{"compound": "Nb5Te4", "space_group": "No. 87", "system": "W_Nb (7-fold site), substitution level 1/15", "method": "r2SCAN meta-GGA", "D(E) averaged from about 0.4 eV below to about 0.4 eV above E_F [states/eV per atom]": 0.589}
{"compound": "L12 NbRu3", "space_group": "Pm-3m", "method": "rVV10", "D(E) averaged from about 0.4 eV below to about 0.4 eV above E_F [states/eV per atom]": 1.124}
{"compound": "CoNi4Si10", "space_group": "C2/m", "system": "Ge substituting for Si (site 1 of 5), 1 in 30", "method": "DFT (PBEsol)", "D(E) averaged from about 0.4 eV below to about 0.4 eV above E_F [states/eV per atom]": 0.237}
{"compound": "S3SeTaW", "system": "V_W[0] in a sheet, 36-atom host supercell", "method": "mBEEF", "D(E) averaged from about 0.4 eV below to about 0.4 eV above E_F [states/eV per atom]": 0.446}
{"compound": "MnPt2Ag", "space_group": "P2/m", "system": "Au substituting for Pt, 1 in 16", "method": "DFT (PBEsol)", "D(E) averaged from about 0.4 eV below to about 0.4 eV above E_F [states/eV per atom]": 0.658, "total magnetization of the cell [μ_B]": 0.000, "highest spin magnetic moment among all atomic sites [μ_B]": 3.463}
{"compound": "Mo2Nb2Si10Ta", "space_group": "No. 69", "system": "Ta_Nb[0], 45-atom host supercell", "method": "HSE06 hybrid DFT", "D(E) averaged from about 0.4 eV below to about 0.4 eV above E_F [states/eV per atom]": 0.224}
{"compound": "Pt7Rh2", "space_group": "No. 162", "method": "rev-vdW-DF2", "D(E) averaged from about 0.4 eV below to about 0.4 eV above E_F [states/eV per atom]": 1.573}
{"compound": "MgLa2Zn4In3", "space_group": "C222", "method": "r2SCAN+SOC", "D(E) averaged from about 0.4 eV below to about 0.4 eV above E_F [states/eV per atom]": 0.363}
{"compound": "BrClTh", "space_group": "No. 11", "system": "Se_Br, substitution level 1/8", "method": "rMS-RPBEl", "D(E) averaged from about 0.4 eV below to about 0.4 eV above E_F [states/eV per atom]": 0.463}
{"compound": "C4Nb4Ti", "space_group": "No. 87", "method": "r2SCAN+D3(BJ)", "D(E) averaged from about 0.4 eV below to about 0.4 eV above E_F [states/eV per atom]": 0.401}
{"compound": "Pd6Pt2V", "space_group": "No. 69", "method": "r2SCAN+SOC", "D(E) averaged from about 0.4 eV below to about 0.4 eV above E_F [states/eV per atom]": 1.004}
{"compound": "Sc5Sb4Te", "space_group": "I4/mmm", "method": "DFT (PBEsol)", "D(E) averaged from about 0.4 eV below to about 0.4 eV above E_F [states/eV per atom]": 0.310}
{"compound": "HgPbTe2", "space_group": "P4/mmm", "method": "DFT (PBEsol)", "remark": "doubtful", "D(E) averaged from about 0.4 eV below to about 0.4 eV above E_F [states/eV per atom]": 0.462}
{"compound": "Cu6Ni", "space_group": "No. 2", "method": "vdW-DF", "D(E) averaged from about 0.4 eV below to about 0.4 eV above E_F [states/eV per atom]": 0.453}
{"compound": "rhombohedral trinickel carbide", "method": "DFT-LDA", "D(E) averaged from about 0.4 eV below to about 0.4 eV above E_F [states/eV per atom]": 0.623}
{"compound": "Cu4Mg5Rh", "space_group": "No. 123", "system": "Ag_Mg (site 2 of 3), substitution level 1/20", "method": "N12", "D(E) averaged from about 0.4 eV below to about 0.4 eV above E_F [states/eV per atom]": 0.310}
{"compound": "Ag2HgPd4", "space_group": "No. 71", "method": "r2SCAN meta-GGA", "D(E) averaged from about 0.4 eV below to about 0.4 eV above E_F [states/eV per atom]": 0.670, "VRH shear modulus G [GPa]": 41.07, "VRH-averaged elastic modulus E [GPa]": 112.3, "mixing energy relative to Pd4Ag3 and Pd4Hg3 in the Immm structure [meV atom⁻¹]": -5.398, "Poisson's ratio from the Hill-averaged bulk and shear moduli": 0.367, "polycrystalline P-wave velocity [km s⁻¹]": 3.994}
{"compound": "Al3PdRh2Zr3", "space_group": "No. 189", "method": "r2SCAN meta-GGA", "D(E) averaged from about 0.4 eV below to about 0.4 eV above E_F [states/eV per atom]": 0.466, "VRH shear modulus G [GPa]": 50.10, "VRH-averaged elastic modulus E [GPa]": 135.7, "elastic modulus C11 [GPa]": 230.2, "elastic modulus C12 [GPa]": 98.73, "elastic modulus C13 [GPa]": 144.4}
{"compound": "Al4Co3Rh", "space_group": "No. 123", "system": "H_i[0], 32-atom host supercell", "method": "r2SCAN meta-GGA", "remark": "doubtful: the run may have ended in a false, metastable or unconverged electronic or spin state", "D(E) averaged from about 0.4 eV below to about 0.4 eV above E_F [states/eV per atom]": 0.279, "spin polarisation near the Fermi level [%]": 35.43, "total magnetization of the cell [μ_B]": 2.953, "highest spin magnetic moment among all atomic sites [μ_B]": 0.636}
{"compound": "NbWV2S8", "space_group": "P3m1", "system": "neutral S vacancy (site 6 of 8), 36-atom cell", "method": "r2SCAN+rVV10", "D(E) averaged from about 0.4 eV below to about 0.4 eV above E_F [states/eV per atom]": 0.309, "spin polarisation near the Fermi level [%]": -18.43, "total magnetization of the cell [μ_B]": 6.721, "highest spin magnetic moment among all atomic sites [μ_B]": 0.971}
{"compound": "YAuGa6", "space_group": "P4/mmm", "system": "neutral C interstitial, 32-atom cell", "method": "HSE06 hybrid DFT", "D(E) averaged from about 0.4 eV below to about 0.4 eV above E_F [states/eV per atom]": 0.278}
{"compound": "Ru5CuAl6", "space_group": "Immm", "system": "neutral N interstitial, 24-atom cell", "method": "HSE06 hybrid DFT", "D(E) averaged from about 0.4 eV below to about 0.4 eV above E_F [states/eV per atom]": 0.200}
{"compound": "IrNb3", "space_group": "No. 223", "system": "Ni_Ir, substitution level 1/8", "method": "r2SCAN+rVV10", "D(E) averaged from about 0.4 eV below to about 0.4 eV above E_F [states/eV per atom]": 0.734}
{"compound": "D022 NbPd3", "system": "Li_Pd (site 2 of 2), substitution level 1/27", "method": "r2SCAN meta-GGA", "D(E) averaged from about 0.4 eV below to about 0.4 eV above E_F [states/eV per atom]": 0.488}
{"compound": "Fe2GaSi", "space_group": "No. 123", "system": "In_Si, substitution level 1/8", "method": "r2SCAN+rVV10", "remark": "doubtful: the cells may be in different spin or electronic states, so their differences needn't come from the stated change", "D(E) averaged from about 0.4 eV below to about 0.4 eV above E_F [states/eV per atom]": 0.576, "spin polarisation near the Fermi level [%]": -31.30, "total magnetization of the cell [μ_B]": 4.027, "highest spin magnetic moment among all atomic sites [μ_B]": 1.418}
{"compound": "Al3Hf2Ru", "space_group": "No. 166", "system": "Al_Ru[0], 24-atom host supercell", "method": "DFT-LDA", "D(E) averaged from about 0.4 eV below to about 0.4 eV above E_F [states/eV per atom]": 0.725}
{"compound": "Al6CoRh2Ru3", "space_group": "No. 65", "system": "V_Al[0] (14-fold site), 36-atom host supercell", "method": "HISS", "D(E) averaged from about 0.4 eV below to about 0.4 eV above E_F [states/eV per atom]": 0.322}
{"compound": "GeHf2", "space_group": "No. 140", "system": "Ru_Hf, substitution level 1/16", "method": "DFT (PBEsol)", "D(E) averaged from about 0.4 eV below to about 0.4 eV above E_F [states/eV per atom]": 0.498}
{"compound": "Co3In2O8", "space_group": "No. 12", "method": "r2SCAN+rVV10", "D(E) averaged from about 0.4 eV below to about 0.4 eV above E_F [states/eV per atom]": 0.440, "spin polarisation near the Fermi level [%]": -51.18, "highest spin magnetic moment among all atomic sites [μ_B]": 0.326}
{"compound": "Nb2WMoSe8", "space_group": "P3m1", "system": "neutral Se vacancy (site 4 of 8), 36-atom cell", "method": "r2SCAN+rVV10", "D(E) averaged from about 0.4 eV below to about 0.4 eV above E_F [states/eV per atom]": 0.406}
{"compound": "AgBa2Ga4Ge3", "space_group": "No. 115", "method": "r2SCAN+D3(BJ)-ATM", "D(E) averaged from about 0.4 eV below to about 0.4 eV above E_F [states/eV per atom]": 0.321}
{"compound": "Fe2MnSi", "space_group": "No. 225", "system": "Au_Fe, substitution level 1/16", "method": "TM", "D(E) averaged from about 0.4 eV below to about 0.4 eV above E_F [states/eV per atom]": 0.742, "spin polarisation near the Fermi level [%]": 84.19, "total magnetization of the cell [μ_B]": 27, "highest spin magnetic moment among all atomic sites [μ_B]": 2.563}